DFT results

r2SCAN+rVV10 gives V_O near the interface of amorphous HfO2 deposited on monolayer WSe2 (d = 2.0 Å from interface 1 into a-HfO2, local coordination 3 × Hf) (remark: one site in one model; one charge is only metastable; the defect moves or rebonds away from this site; includes a wider rearrangement of the stack; a lower structure may be missing; the same calculation in HSE06 missed its lab check) a transition level above valence band of monolayer WSe2 (+2/+1) of 1.64 eV and a transition level above valence band of monolayer WSe2 (+2/0) of 1.52 eV.